Simulation summary

Compound, System, Theory, Remark, Core-level Hf 4f binding-energy shift (relative to the mean line inside the monoclinic HfO2 without the defect) [eV], Initial-state part of the Hf 4f shift (relative to the mean line inside the monoclinic HfO2 without the defect) [eV], Final-state (screening) part of the Hf 4f shift (relative to the mean line inside the monoclinic HfO2 without the defect) [eV]
monoclinic HfO2(001) on amorphous SiO2, Hf atom (bonded to 5 O at 1.92 to 2.18 Å; 2.2 Å from the defect's centre; 1.2 Å into the monoclinic HfO2 from the interface) at an O vacancy (charge +2; 0.7 Å into the monoclinic HfO2 from the interface) in a stack, PBEsol ΔSCF on HSE06 geometries, atoms' shifts narrowly missed their lab check; one small model of the interface; the frozen core made Hf's shifts 21% too large in test molecules, 1.11, 0.97, 0.14